## single Rh adatom at an A-type step on Rh(111) with Sn in every other edge site
r2SCAN+rVV10 results
remark: this method missed its lab check on metal adatoms; the slab's magnetism may be an artefact; the added element's arrangement is assumed
adsorption energy at the step's foot, from the free atom (negative if bound): -5.316 eV

## stepped Mo(110) with a single Mo adatom and a close-packed step having Sb at every second edge position
r2SCAN+rVV10 results
remark: this method missed its lab check on metal adatoms; the adatom is metastable, as it's lower once it enters or rearranges the surface; the slab's magnetism may be an artefact; the added element's arrangement is assumed
adsorption energy at the step's foot, from the free atom (negative if bound): -5.059 eV

## one Ru adatom at the A step of Cu(111), the step with a square microfacet
r2SCAN+rVV10 results
remark: this method missed its lab check on metal adatoms; the adatom is metastable, as it's lower once it enters or rearranges the surface
adsorption energy at the step's foot, from the free atom (negative if bound): -4.482 eV

## one W adatom at the A step of Ru(0001), the step with a square microfacet
DFT (PBEsol) results
remark: the same calculation in r2SCAN+rVV10 missed its lab check on metal adatoms; the adatom is metastable, as it's lower once it enters or rearranges the surface
adsorption energy at the step's foot, from the free atom (negative if bound): -8.741 eV